Simulation summary

* melt-quenched amorphous InGaZnO4 (quench rate 270 K/ps), O atom (bonded to 3 In and 1 Zn; 2.92 Å from the defect) at interstitial H (charge +1; as a hydroxyl; nearest metals Zn at 2.4 Å, Zn at 2.5 Å, Zn at 2.6 Å, Ga at 2.6 Å and In at 2.6 Å): LAK on r2SCAN geometries (remark: such values missed their lab check; a learned potential made the glass) oxygen-17 quadrupolar coupling C_Q 2.50 MHz
* a-InGaZnO (In:Ga:Zn = 1:3:2), O atom (bonded to 2 Ga and 1 Zn; 2.91 Å from the defect) at interstitial H (charge -1; as H on metal; nearest metals Ga at 1.6 Å, Zn at 2.0 Å, Ga at 2.6 Å, Ga at 2.9 Å and Ga at 3.0 Å): LAK on r2SCAN geometries (remark: such values missed their lab check; a learned potential made the glass; usually not the lowest form at this charge) oxygen-17 quadrupolar coupling C_Q 5.59 MHz
* a-InGaZnO (In:Ga:Zn = 2:2:1), O atom (bonded to 3 In and 1 Zn at 1.98 to 2.19 Å), defect-free quenched configuration #7: HSE06 on r2SCAN geometries (remark: such values missed their lab check; a learned potential made the glass) oxygen-17 quadrupolar coupling C_Q -2.10 MHz
* a-InGaZnO (In:Ga:Zn = 1:1:2), O atom (bonded to 2 In and 2 Zn; 3.57 Å from the defect) at an O vacancy holding one H (charge +1; as H on metal; the missing O was bonded to 2 In and 2 Zn; nearest metals Zn at 1.8 Å, In at 2.1 Å, In at 2.3 Å, Zn at 2.5 Å and In at 3.1 Å): r²SCAN (remark: such values missed their lab check; a learned potential made the glass) oxygen-17 quadrupolar coupling C_Q -1.73 MHz, quadrupolar asymmetry parameter η_Q 0.30